When full-Heusler ScPd$_{2}$Sn is calculated with r2SCAN, the B$_{0}$ is 137 GPa.
We ran r2SCAN on Hf$_{3}$HgB$_{4}$Bi (space group P3m1) and found that its B$_{0}$ is 117 GPa.